First-principles data

PBEsol run on Fe2RuNi (P2/m) finished: avg. NN distance at the Ru site (12 neighbors) = 2.529 Å
LDA run on Ru5Pt3Ni2 (P2/m) finished: avg. NN distance at the Ru site (12 neighbors) = 2.649 Å
PBEsol run on PtNiRu2 (C2/m) finished: avg. NN distance at the Ru site (12 neighbors) = 2.646 Å